DFT results

| crystal | method | remark | Mo-I separation at the saddle point for the dissociating bond [Å] | Bader charge on the adsorbate in the transition state (net) [e] | ΔE_ZPE‡ for the forward reaction [eV] |
|---|---|---|---|---|---|
| MoOI* → MoO* + I* on the Mo/Si-terminated (110) surface of tetragonal MoSi2 | rev-vdW-DF2 | the saddle has no imaginary mode on a rigid slab | 4.89 | -0.84 | -0.01 |